{"compound": "Mn1 Ta7 Ti4", "space_group": "P42/mmc", "method": "r2SCAN", "B0 [GPa]": 146}
{"compound": "SrMg2Se4", "space_group": "Immm", "method": "r²SCAN+rVV10", "B0 [GPa]": 53}
{"compound": "FeCo4Ga3", "space_group": "P4/mmm", "method": "r2SCAN", "B0 [GPa]": 187}
{"compound": "Co1 O6 Rh3", "space_group": "R3", "method": "r2SCAN", "B0 [GPa]": 257}